| Crystal | Symmetry | System | Functional | Remark | Result |
|---|---|---|---|---|---|
| Sc2PtSn | - | (110) film, ≈9-Å-thick layer with the outermost Sc substituted by Hf, indices in the ordered crystal's lattice basis | MS-B86bl | - | density of states within about 0.2 eV of the Fermi level 0.928 states/eV per atom |
| Ca2CuFeO3Se | #129 | - | MACE-MPA-0 (machine-learned potential) | without LO-TO splitting | top optical phonon 677 cm-1 |
| Sr3CoC3N3(0001) slab | #176 | d_slab = 8.0 Å | r²SCAN | - | surface energy 0.7 J/m2 |
| Y3Te2S2 | C2/m | - | PBEsol | - | energy of formation -1.8 eV/atom |
| Mg4Pt5Sn6 | #8 | - | r²SCAN+D3(BJ) | - | density of states within about 0.4 eV of the Fermi level 0.376 states/eV per atom |
| VPtS4 | #12 | - | r²SCAN+D3(BJ) | - | lattice constant a 12.35 Å; lattice constant b 3.414 Å; lattice constant c 11.92 Å; density 5.692 g/cm³; mean distance to the nearest neighbour 2.342 Å; β of the conventional cell 119.6 ° |
| CeSbTe | P4/nmm | - | WC | - | density of states within about 0.2 eV of the Fermi level 3.351 states/eV per atom; spin polarisation near the Fermi level 85.95 %; largest spin moment on one atom 0.612 μB |
| Mg2Cd3ZnTe6 | #115 | Cd_Mg^{0}, 24-atom cell, chemical potentials of the pure elements | HSE06 | doubtful: it includes the strain energy of another functional's geometry | defect formation energy 0.9 eV |
| NiPtCu12 | #2 | - | EAM (force field) | - | transverse speed of sound in a polycrystal 2.330 km/s; elastic Debye temperature 341.6 K |
| MnFeAl4 | #123 | - | PBEsol | - | calculated band gap 0.0 eV |
| HfFeCo4 | F-43m | Ni substituting for Co, 1 in 16 | HSE03 | - | largest spin moment on one atom 3.320 μB |
| Ga6Al4P8SbAs | #6 | - | mBEEF | doubtful: it includes the strain energy of another functional's geometry | energy of formation -0.5 eV/atom |
| Ga3As2Sb | P31m | (10-10) surface, 6.2 Å film | rSCAN | - | calculated band gap 0.9 eV |
| In2Se(11-20) slab | #164 | d_slab = 8.1 Å | HSE06 | doubtful | electron affinity 3.6 eV |
| TiCoPtAl | #119 | Nb_Ti, site fraction 1/8 | LDA | - | density of states within about 0.4 eV of the Fermi level 0.713 states/eV per atom |
| Ca2Zn3Al | Cm | (010) surface, 4.5 Å film | PBEsol | - | calculated band gap 0.0 eV |
| Hf2TiSiO8 | Cmm2 | neutral O vacancy (site 3 of 4), 24-atom cell, from the pure elements | PBEsol | doubtful: the cell isn't fully relaxed | defect formation energy 6.1 eV |
| Fr2MoOCl5(100) slab | #107 | d_slab = 10.9 Å | r²SCAN | - | largest spin moment on one atom 0.481 μB |
| MgSc4PtCu2(10-10) slab | #166 | d_slab = 6.7 Å | WC | - | work function 2.7 eV |
| ZrAu2Al | #225 | Nb_Zr, site fraction 1/8 | TM | doubtful: it includes the strain energy of another functional's geometry | substitution energy 1.8 eV |
| CsSnFBr2 | P-1 | neutral Cs vacancy, 30-atom cell, from the pure elements | r²SCAN+rVV10 | doubtful: it includes the strain energy of another functional's geometry | defect formation energy 4.7 eV |
| CsK2AsO4(100) slab | #121 | d_slab = 15.9 Å | r²SCAN+D3(BJ) | - | surface energy 0.5 J/m2 |
| YAuAgIn | F-43m | (110) surface, 4.9 Å film | LDA | - | work function 3.9 eV |
| Ir5Pt(110) slab | #123 | d_slab = 7.7 Å | r²SCAN | doubtful | density of states within about 0.2 eV of the Fermi level 1.400 states/eV per atom |
| Y6C3BrCl5 | #8 | - | LDA | doubtful: it includes the strain energy of another functional's geometry | energy of formation -1.8 eV/atom |
| SrCuIn3(100) slab | #107 | d_slab = 6.7 Å | r²SCAN | - | mean distance to the nearest neighbour 2.797 Å; distance between the film's outermost nuclei 4.963 Å; shortest distance between two atoms 2.597 Å |
| KRuS3 | #166 | - | B3PW91 | doubtful | calculated band gap 0.5 eV |
| Ba5RhAu2 | #55 | V_Au^{0}, 32-atom cell, chemical potentials of the pure elements | PBEsol | - | defect formation energy 1.4 eV |
| scheelite-type SrMoO4 | #88 | Ti_Sr, site fraction 1/8 | vdW-DF-cx | - | net spin moment of the cell 2 μB; largest spin moment on one atom 1.580 μB |
| SnGe3Si2N8 | R-3m | neutral Sn vacancy, 56-atom cell | r²SCAN | - | net spin moment of the cell 4 μB; largest spin moment on one atom 0.431 μB |
| MoSi2 | - | (001) film, about 8 Å thick, with arsenic in place of the outermost silicon | r²SCAN | - | work function 4.8 eV |
| Ag4CoIr3Te8 | #166 | - | r²SCAN | doubtful: the cell and its end members may not have kept one structure | energy of mixing from AgIrTe2 and AgCoTe2 in the R-3m structure 6.819 meV/atom |